Computed values

With PBE, we obtain for an atomically thin sheet of ScSb3SeTe5 (remark: doubtful) an ionization potential of 5.12 eV.

With SevenNet-l3i5 (machine-learned potential), we obtain for orthorhombic Li2HfTa (Pmm2) a volume of 18.8 Å³/atom.

Calculations on super-tetragonal bismuth iron oxide (+3% biaxial strain parallel to (001)) with vdW-DF-C09 yield a magnetic moment of 0.00 μB/atom. Measurements on BiFeO3 (perovskite) find a saturation moment per atom of 0.01 μB (in a saturating field, 5 K, weak ferromagnetism of canted antiferromagnet, epitaxial film, SQUID magnetometry).

Calculations on ZnGeO2 (P4mm) (on the lattice of SnGeO2) with PBE0@PBE yield a calculated band gap of 2.94 eV.

Calculations on trigonal TaMo3N4 (P-3m1) with PBE yield a density of 10.61 g/cm³, a mean distance to the nearest neighbour of 2.174 Å, a lattice constant a of 2.871 Å, a lattice constant c of 11.50 Å and a mean distance from the Ta site to its 6 nearest neighbours of 2.251 Å.

With PBEsol, we obtain for cubic Ce3Tl (Pm-3m) (+3% biaxial strain parallel to (001)) a magnetic moment of 0.62 μB/atom.

Calculations on trigonal MgCdZn2O4 (P3m1) (ordering with P3m1 symmetry, 30% of pairs unlike) with RPBE (remark: doubtful: it includes the strain energy of another functional's geometry) yield an energy relative to the P3m1 order with 20% unlike pairs of -5.563 meV/atom.

Calculations on tetragonal Zr2SbN2 (I4/mmm) (at a pressure of 2 GPa) with r2SCAN yield a density of states within about 0.2 eV of the Fermi level of 0.122 states/eV per atom.